According to PBE0-D3(BJ)/SMD//B3LYP-D4, HF-mediated Al–O bond scission in [Al(OH)3–OSi(OH)3]⁻ (Al silicate cluster model) in water (3 further explicit waters, etchant at 1 mol/L, a path on which the metal first binds the new group) (remark: this method missed its lab check; the change with temperature is unreliable; the metal has fewer neighbors than in many solids, so may react far more easily than its film; the metal may hold too few waters; ωB97M-V's barriers on metals are below measured ones; forms with a further bridge, which can be much lower, were left out) has a log10 of the Eyring rate per bond in s⁻¹ (80 °C, 1 mol/L of etchant) of 3.0.

According to r²SCAN, a free-standing 0.61 nm thick (111) film of TiN in Fm-3m (5 atomic layers, both faces Ti-terminated) (remark: this method missed its lab check on elements' work functions; magnetic here, unlike the bulk, perhaps spuriously) has a work function of 4.49 eV.

According to ωB97M-V//ωB97X-D3(BJ), the SnOCl + Cl channel of gas-phase SnOCl2 dissociation (remark: not checked against measurements) has a bond dissociation energy at 0 K of 2.72 eV.

At the r²SCAN level, Li on Ga's site next to N on O's site in β-Ga2O3 in C2/m (in its lowest form at each charge) (remark: not checked against measurements) shows a lowest principal value of the elastic dipole (positive if it expands the crystal) (charge +3, Fermi level at the valence band top) of 6.1 eV, a middle principal value of the elastic dipole (positive if it expands the crystal) (charge +3, Fermi level at the valence band top) of 7.2 eV and a highest principal value of the elastic dipole (positive if it expands the crystal) (charge +3, Fermi level at the valence band top) of 12.1 eV.

According to DD-r2SCAN, an As–vacancy defect pair (As_{Si}–V_{O}) in quartz (silicon dioxide) in P3221 (net spin 1 μB at charge 0 and 0 μB at charge -1) (remark: such values missed their lab check) has a vertical emission energy if radiative (electron capture at charge 0) of 1.46 eV, a vertical photoionization energy (electron release from charge -1) of 4.95 eV, a vertical emission energy if radiative (hole capture at charge -1) of 5.63 eV and a vertical photoionization energy (hole release from charge 0) of 9.12 eV.

According to ωB97M-V//r2SCAN+rVV10, the etch step (*N)2(*NH)Si(NH2) + HF(g) + NH3(g) → (*N)(*NH)SiF(NH2) + *NH + NH3(g) (HF breaking the Si-N back bond (to *N), with NH3 as the proton's relay) on β-Si3N4(0001) with a NH2 coverage of 6.0 nm⁻² and a NH coverage of 6.0 nm⁻² (1.50 nm² cell) (remark: not checked against measurements) has a co-adsorption energy of both molecules before reaction (negative if bound) of -1.07 eV.

At the r2SCAN+rVV10 level, one gold atom on an unsupported 1H-MoS2 monolayer with two neighbouring columns of sulfur removed (where it lands) shows a Bader charge of Au of -0.22 e, a Hirshfeld moment of Au of 0.02 μB, a net spin moment of 1 μB and a shortest Au-Mo distance of 2.70 Å.

At the PBEsol level, the band of the Si-Si stretch of SiH3 bonded to Si (mixed with the motion of the slab's own bonds; 2 modes per cell) at the reacting site after the step Si2H6(g) → SiH3* + SiH3* (at the two atoms of one dimer (bare Si and bare Si)) on Si0.5Ge0.5(001)(2×1) with chemisorbed H on all spectator sites (2.5 nm² cell) (remark: not checked against measurements; the product may have lower forms) shows an infrared intensity (per cell, field normal to the surface) of 0.1 km/mol.